Computed values

Al₂Ga₃N₃As₂ [C2] was studied in DFT (PBEsol), where its E_mix (ref. Al₅N₃As₂ and Ga₅N₃As₂, both C2) equals -38.63 meV per atom.